First-principles data

At the r²SCAN level, CaY2O4 in Cmcm shows a bulk modulus B of 131 GPa.
According to DFT-LDA, Y_La (site 1 of 2) in La6Sb5Se in C2/m, no. 12 (1/18 substitution) has an average DOS within approximately ±0.4 eV of the Fermi level of 0.244 states/eV per atom.
At the HSE level, Hf4VN4 in I4/m, no. 87 shows an average DOS within approximately ±0.2 eV of the Fermi level of 0.266 states/eV per atom.
At the BEEF-vdW level, the (100) surface of MgBeZn2O4 in I-42m (6.6 Å film) (remark: doubtful: it includes the strain energy of another functional's geometry) shows a surface formation energy of 2.66 J/m2.
According to HSE, a slab model of the (110) surface of RhCo (≈9-Å-thick layer, film plane {100} in the underlying cubic frame, outermost Co exchanged for Ni) has a spin polarization P close to the Fermi level of -43.41 % and a largest local magnetic moment (spin contribution) of 2.333 μB.
At the DFT-LDA level, a Ta4W4Mo3(110) slab in C2/m, no. 12 (d_slab = 8.9 Å) shows an average DOS within approximately ±0.2 eV of the Fermi level of 0.794 states/eV per atom.
At the vdW-DF-cx level, v_Sc⁰ in Sc2IrCrO8 in Cmmm, no. 65 (24-atom host supercell) shows an average DOS within approximately ±0.4 eV of the Fermi level of 0.397 states/eV per atom, a spin polarization P close to the Fermi level of -2.76 %, a total spin magnetic moment of the cell of 1.01 μB and a largest local magnetic moment (spin contribution) of 1.087 μB.
According to rVV10, Se_S⁰ (site 2 of 2) in In3Se2S in P3m1, no. 156 (relative to the pure elements, supercell of 36 atoms) has a formation enthalpy of 0.24 eV.
According to r²SCAN, an AuAg3(001) slab in Cmcm, no. 63 (d_slab = 9.4 Å) has a surface formation energy of 0.88 J/m2.
At the r²SCAN level, Cu_i⁰ in ordered In0.125Ga0.625Al0.25N in P3m1, no. 156 (48-atom host supercell) (remark: doubtful) shows a total spin magnetic moment of the cell of 0.125 μB and a largest local magnetic moment (spin contribution) of 0.011 μB.
According to DFT-LDA, ordered Ga1.5Al1.5N2P in P3m1, no. 156 has an average DOS within approximately ±0.4 eV of the Fermi level of 0.065 states/eV per atom.
According to GGA-PBEsol, ordered InP0.2As0.8 in Imm2, no. 44 has a bulk modulus B of 59 GPa.
At the r²SCAN level, NiAs-type AlAs in P6_3/mmc, no. 194 shows an average DOS within approximately ±0.4 eV of the Fermi level of 0.185 states/eV per atom.
According to r²SCAN, an In2Ga2N3As(11-20) slab in P3m1, no. 156 (d_slab = 8.9 Å) has a conduction band minimum below the vacuum level of 4.66 eV.
According to HSEsol, Zn_Si (next to 6 Ca and 3 Sr) in SrCaSi in P31m, no. 157 (1/9 substitution) has a total spin magnetic moment of the cell of 3.998 μB and a largest local magnetic moment (spin contribution) of 0.162 μB.
According to vdW-DF3-opt1, Mg2Sc3Ag in P4/mmm has an average DOS within approximately ±0.4 eV of the Fermi level of 1.105 states/eV per atom.